Formula	Symmetry	Functional	Lowest direct band-to-band transition energy minus band gap in DD-r2SCANH [eV]
PtTiO₄	I4₁md	DD-r2SCANH with spin-orbit coupling	0.04